Mg3NF3 [Pm-3m, cubic]
functional: r²SCAN+rVV10
formation energy: -2.9 eV/atom

Na2Sr2PbO5 [P-1, triclinic]
functional: DFT-r2SCAN
mean linear thermal expansion at 300 K in the full quasi-harmonic approximation by r2SCAN: 12.9 10⁻⁶/K
share of the other modes' expansion at 300 K that stiffening modes cancel, by r2SCAN: 0.0 %
mismatch with 17 × 10⁻⁶/K of the mean linear thermal expansion at 300 K by r2SCAN: 4.6 10⁻⁶/K

LiAg2 [I4/mmm, tetragonal]
functional: DFT-r2SCAN
resistivity at 300 K: 4 μΩ cm

TeCl [R-3m]
functional: r²SCAN, of the electrons alone
birefringence: 1.490
refractive index: 3.443

CaGaSiN3 [Cc]
functional: an optimally tuned hybrid (PBE-based, with a spin-orbit correction)
theoretical excess of the least direct gap over the band gap, by the optimally tuned hybrid: 0.12 eV

Li3TlCl6 [C2/m]
functional: r²SCAN+rVV10
lowest optical vibration: 84 cm⁻¹
highest vibration at Γ, with the longitudinal shift: 391 cm⁻¹
total width of the hyperbolic ranges: 242 cm⁻¹
lowest polar vibration: 87 cm⁻¹

titanium oxyfluoride [Pm, monoclinic]
functional: DFT-HSE06
static dielectric constant: 16

WReTe2 [P-4m2, tetragonal]
functional: r²SCAN+rVV10
highest plasma frequency: 3.67 eV
ratio of the highest to the middle plasma frequency: 1.0

Ni2H [Pn-3m, cubic]
functional: DFT-r2SCAN
highest vibration at Γ, without the longitudinal shift: 1372 cm⁻¹
lowest optical vibration: 138 cm⁻¹
frequency of H in step with its own copies: 1348 cm⁻¹

spinel ZnSc2Se4, temperature: 300, grain: 50
functional: DFT-r2SCAN
share of the heat-carrying phonons' scattering that is by four-phonon collisions at 300 K by the Boltzmann equation in r2SCAN: 8 %
free path beyond which half of the heat is carried at 300 K by the Boltzmann equation in r2SCAN: 100.0 nm
share of the lattice thermal conductivity in r2SCAN at 300 K that is left in grains of 50 nm: 42 %

CsAg(OH)2 [C2]
functional: DFT-r2SCAN
volume: 17 Å³/atom

gallium arsenate [I41md, tetragonal]
functional: DFT-HSE06
magnetic moment: 0.0 μB/atom

CuAg3Al8 [P4/mmm, tetragonal]
functional: r²SCAN+rVV10, from the Fermi surface
mean plasma frequency: 7.44 eV

KBaI3 [Pnma], temperature: 300
functional: Boltzmann equation in PET-MAD, on a structure that the potential relaxed and DFT didn't
share of the lattice thermal conductivity that is tunnelling between modes at 300 K by the Boltzmann equation in a learned potential: 27 %
share of the heat-carrying phonons' scattering that is by four-phonon collisions at 300 K by the Boltzmann equation in a learned potential: 11 %
free path beyond which half of the heat is carried at 300 K by the Boltzmann equation in a learned potential: 9.8 nm

lanthanum monoxide [P4/nmm, tetragonal]
functional: vdW-DF3-opt2
density: 4.94 g/cm³
energy above competing phases: 121 meV/atom
states at Fermi level: 0.80 per eV per atom

Hf5AlPb2 [I4/mcm, tetragonal]
functional: r²SCAN+rVV10, from the Fermi surface
mean plasma frequency: 2.38 eV

ZrTiSn [P63/mmc]
functional: DFT-r2SCAN
density: 7.13 g/cm³
energy above competing phases: 50 meV/atom
cohesive energy: 5.03 eV/atom
states at Fermi level: 0.24 per eV per atom

Ba2ZrSe4 [P42/ncm, tetragonal]
functional: r²SCAN+rVV10
lowest optical vibration: 25 cm⁻¹
highest vibration at Γ, with the longitudinal shift: 288 cm⁻¹

Zr6PdSb2 [P-62m]
functional: DFT-r2SCAN
volume: 22 Å³/atom

CdIn2SiP4 [I-42m, tetragonal]
functional: DFT-r2SCAN
static dielectric constant: 13

KAcZr2O6 [Cm]
functional: DFT-r2SCAN
magnetic moment: 0.0 μB/atom

K2Zn(CO3)2 [C2/m, monoclinic]
functional: DFT-r2SCAN
formation energy: -1.7 eV/atom

Y2CI2 [R-3m, rhombohedral]
functional: r²SCAN+rVV10
density-of-states mass of the electrons: 2.07 mₑ
electron mass in the lightest direction: 0.37 mₑ
electron mass in the heaviest direction: 6.54 mₑ
electrons' distance to the next band at their edge: 3.21 eV
density-of-states mass of the holes: 1.53 mₑ
hole mass in the lightest direction: 0.53 mₑ

TaSb [I41md], no spin
functional: DFT-r2SCAN
volume: 21 Å³/atom